Computed values

Within r2SCAN+rVV10, the (0 2 1) facet of Sc₂ZrO [Cmmm] is found to have a surface energy of 1.60 J/m².

Within r2SCAN meta-GGA, MgAl₁₀O₁₆ [Cm] is found to have a formation energy of -3.24 eV per atom.

Within r2SCAN meta-GGA, Yb₂Fe₃O₇ [P6₃/mmc] is found to have a magnetic moment of 0.00 μB per atom.

The (2 0 1̄) facet of Sc₂Ta₂C₃ [C2/m] was studied in r2SCAN meta-GGA, where its work function equals 3.22 eV.

HfZr₂N [C222₁] was studied in r2SCAN+rVV10, where its density equals 8.71 g/cm³, its energy above competing phases equals 5 meV/atom, its cohesive energy equals 6.94 eV/atom and its states at Fermi level equals 0.34 per eV per atom.

Within r2SCAN meta-GGA, Zr₄RhCd [P4/mmm] is found to have a density of 7.66 g/cm³, an energy above competing phases of -5 meV/atom, a cohesive energy of 5.24 eV/atom and a states at Fermi level of 0.69 per eV per atom.

The (101̄1) facet of ScRuSn [P6̄2m] was studied in r2SCAN meta-GGA, where its surface energy equals 1.47 J/m².

Within r2SCAN+U, Zn₇Ni₈VO₁₆ [R3̄m] is found to have a volume of 9.5 Å³ per atom.